First-principles data

* CaMgPd6 intermetallic (P4/mmm): r2SCAN DOS at the Fermi level 0.84 per eV per atom